Computed values

According to transition-state theory on HSE06-D3(BJ)//r2SCAN+rVV10, bis(ethylcyclopentadienyl)ruthenium adsorbed on a full inhibitor layer of (dimethylamino)trimethylsilane (bound by SiMe3(NMe2) + H* → SiC3H9* + C2H7N; 3.1 per nm²), less one molecule per cell, on hydroxylated monoclinic HfO2(-111) slab with a terminal OH density of 2.3 nm⁻² and a bridging OH density of 2.3 nm⁻² (1.31 nm² supercell) (remark: not checked against measurements; the reference layer relaxed to a lower form; with estimated vibrations) has a k_B T² d ln k_des/dT for molecular desorption at 250 °C of 0.69 eV, a log10 of the molecular desorption rate constant in s⁻¹ at 150 °C of 10.0, a log10 of the molecular desorption rate constant in s⁻¹ at 250 °C of 11.6 and a log10 of the molecular desorption rate constant in s⁻¹ at 350 °C of 12.7.
According to transition-state theory on r2SCAN+rVV10, bis(ethylcyclopentadienyl)ruthenium adsorbed on a full inhibitor layer of benzaldehyde (bound by benzaldehyde → benzaldehyde*; 2.2 per nm²) on clean TiN(100) (at a gas pressure of 10 Pa, in a 1.78 nm² simulation cell) (remark: not checked against measurements; with estimated vibrations) has a log10 of the equilibrium fractional coverage by the intact molecule at 250 °C, ignoring reactions of -6.7.
At the optB88-vdW//r2SCAN+rVV10 level, the reaction [C6H5N]H* + Hf(NMe2)4 → [C6H5N]Hf(NMe2)3* + HNMe2 (Hf(NMe2)4 = tetrakis(dimethylamido)hafnium) at a full inhibitor layer of aniline (bound by aniline → C6H6N* + H*; 1.4 per nm²) on dried amorphous SiO2, with strained, exposed Si and 1.4 free OH per nm² (1.45 nm² cell) (remark: not checked against measurements; one patch of a glass that a learned potential made; the slab has a lower form) shows a final-state energy with products adsorbed, relative to reactants at infinite separation of -1.62 eV and a reaction energy including product desorption, relative to the separated reactants of -0.76 eV.
According to optB88-vdW//r2SCAN+rVV10, the reaction Ru(EtCp)2 → C14H17Ru* + H* (by C-H scission; Ru(EtCp)2 = bis(ethylcyclopentadienyl)ruthenium) at a full inhibitor layer of octylphosphonic acid (bound by OctPO3H2 → PC8H18O3* + ½ H2; 5.7 per nm²) on Ru(0001) (clean surface) (1.57 nm² supercell) (remark: not checked against measurements; a structure isn't fully relaxed; a surface atom is drawn up, over an unknown barrier; from a constrained structure, not a true saddle) has an E_TS − E(separated reactants) of 11.71 eV, an E_a from the adsorbed state of 12.37 eV and a change in transition-state energy due to the inhibitor (inhibited − uninhibited, most favorable site on each) of 13.39 eV.
According to transition-state theory on rev-vdW-DF2//r2SCAN+rVV10, H2 adsorbed on a full inhibitor layer of thiophene (bound by thiophene → C4H3S* + ½ H2; 4.7 per nm²) on Cu(111) (clean surface) (1.48 nm² supercell) (remark: r2SCAN+rVV10 missed its lab check on layers' densities and losses) has a log10 of the molecular desorption rate constant in s⁻¹ at 150 °C of 12.7, a log10 of the molecular desorption rate constant in s⁻¹ at 250 °C of 12.6, a log10 of the molecular desorption rate constant in s⁻¹ at 350 °C of 12.5 and a log10 of the molecular desorption rate constant in s⁻¹ at 450 °C of 12.5.
According to r2SCAN+rVV10, the reaction [C4H9S]* + AlCl3 → Cl* + [C4H9S]AlCl2* at a full inhibitor layer of butanethiol (bound by BuSH → C4H9S* + ½ H2; 6.1 per nm²) on W(110) (clean surface) (1.48 nm² supercell) (remark: not checked against measurements; from a constrained structure, not a true saddle; the top may be a constrained point on the way into the layer) has an E_TS − E(separated reactants) of 2.46 eV.